{"compound": "HfZr4C2O3", "space_group": "R-3m", "method": "GGA-PBE", "density ρ [g/cm^3]": 8.118, "mean distance to the closest neighbouring atom [Å]": 2.276, "cell length a [Å]": 3.298, "lattice constant c [Å]": 40.10, "average nearest-neighbor distance at the 6-coordinate O site [Å]": 2.363}
{"compound": "Al4Te2SeS", "system": "2D sheet", "method": "PBE0@PBE", "computed band-gap energy [eV]": 2.56}
{"compound": "Hg2STe", "space_group": "R3m, #160", "method": "MACE-MPA-0 (machine-learned potential)", "bulk modulus B_0 [GPa]": 39}
{"compound": "TaNbSe3", "space_group": "P21/m, #11", "method": "rSCAN", "electronic DOS in a window of about ±0.2 eV centered on the Fermi energy [states/eV per atom]": 0.397}